Calculations on a ferroelectric Pca2_1 Hf0.5Zr0.5O2(001) film sandwiched between Ti(0001) electrodes under short-circuit conditions (8 cation planes thick, ordered alloy, hcp Ti strained to fit the film, abrupt single-domain model, polarization counted from cubic fluorite) with LDA on r2SCAN+rVV10 geometries (remark: the same calculation in r2SCAN+rVV10 missed its lab check; includes any change in the interface's bonding) yield a change in the electron barrier on polarization switching (pointing away from the electrode minus toward it) of 0.45 eV. Calculations on a nearest-neighbor B_C–Be_Si pair in 4H-SiC (4H polytype, charge -2, spin 1/2, on the hexagonal site of Si and the quasi-cubic site of C, about Cs symmetry, nucleus: Si with 3 C at 1.89 to 1.91 Å and 1 B at 1.91 Å, 1.91 Å from the atom with the most spin) with DD-PBE0 on HSE06 geometries yield a net spin on the atom (in its Voronoi cell) of 0.017 electrons. Calculations on the band of the umbrella of CH3 bonded to Ga (2 modes per cell) at the reacting site after the step GaMe3 → GaMe2* + Me* on bare Ru(0001) (1.0 nm² cell) with rev-vdW-DF2 (remark: not checked against measurements; the product may have lower forms) yield an infrared intensity (per cell, field normal to the surface) of 1.7 km/mol. With PBEsol on rescaled r2SCAN geometries, we obtain for an unsupported (110) film with a thickness of 1.14 nm, made of TiSi2 (space group #63) (20 atomic layers, both faces Si-terminated and cut 0.40 Å above the next Si layer, 300 K, current along [1-10]) (remark: not checked against measurements) a ballistic conductance per width of 3.43 G₀/nm, a ballistic conductance per cross-sectional area of 0.235 ×10¹⁵ S/m², a ratio to the bulk's ballistic conductance per area of 0.933 and a ratio to the bulk's conductivity (at the same constant relaxation time) of 0.571. Calculations on gaseous (SiF3)2O (name: hexafluorodisiloxane) with G0W0@ωB97X-D3(BJ)//ωB97X-D3(BJ) yield a binding energy of occupied level 7 (counted from the highest, with levels of like energy grouped) of 19.1 eV and a binding energy of occupied level 8 (counted from the highest, with levels of like energy grouped) of 19.6 eV. With DD-r2SCAN, we obtain for Be_B in h-BN (space group #194) (net spin 1 μB at charge 0 and 0 μB at charge -1) a mass-weighted displacement ΔQ between the charge states (0/-1) of 0.43 amu^½ Å and a largest displacement of an atom between the charge states (0/-1) of 0.06 Å. With LAK on r2SCAN geometries, we obtain for an O atom (bonded to 1 In and 3 Zn; 2.91 Å from the defect) at two interstitial H from a split H2 (charge 0; as one H on metal and a hydroxyl; the metals nearest to either H are In at 1.8 Å, Zn at 2.3 Å, In at 2.6 Å, In at 2.8 Å and In at 3.2 Å) in amorphous indium-zinc oxide (5:1 In:Zn) (remark: such values missed their lab check; a learned potential made the glass; the sign means little, as η is near 1) a quadrupole coupling C_Q of ¹⁷O of 1.46 MHz. Calculations on gaseous GeCl3(OSiH3) (name: trichloro(siloxy)germane) with CCSD(T)//ωB97X-D3(BJ) (remark: not checked against measurements) yield a vertical ionization energy of 11.73 eV, a vertical electron affinity of 0.23 eV, an adiabatic electron affinity of 1.62 eV and an anion vertical detachment energy of 3.50 eV. Calculations on an additional H atom in a-Ta4N (in one cell, at the highest saddle of the easiest endless path, with nearby atoms Ta 1.83, Ta 1.92, Ta 1.95 Å away, without zero-point energy) with PBEsol on rescaled r2SCAN geometries (remark: not checked against measurements; for H in metallic glasses such barriers are mostly above the measured ones; a learned potential made the glass) yield an activation energy of permeation (per atom, from H2 gas) of 0.00 eV and an activation energy of diffusion of 0.71 eV. With RPBE//r2SCAN+rVV10, we obtain for the removal of one surface atom as H2O(g) on initially uncovered monoclinic-phase WO3 (001) facet following adsorption of 3.7 HCl per square nanometre (1.08 nm² cell) (remark: not checked against measurements; an upper bound) a removal energy (at the easiest site found, with any ligands taken from the surface) of 1.21 eV. Calculations on V_Ge in rutile GeO2 (net spin 2 μB at charge -2 and 1 μB at charge -3) with DFT-HSE06 (remark: such values missed their lab check) yield an emission width at 0 K (hole capture at charge -3) of 0.44 eV. Calculations on Mg,Mo-codoped polar orthorhombic ZrO2 (Pca2₁) with 3.12% Mg and 3.12% Mo on the cation sites (stress-free, one quasi-random Zr30MgMoO64 cell, uniform polarization reversal with the polar and spacer layers swapping roles) with DFT-PBEsol (remark: not checked against measurements) yield an energy of the reversed state relative to the start, with the dopants left in place of -1.2 meV per formula unit and a spontaneous polarization (half the charge switched along c) of 53.1 μC/cm².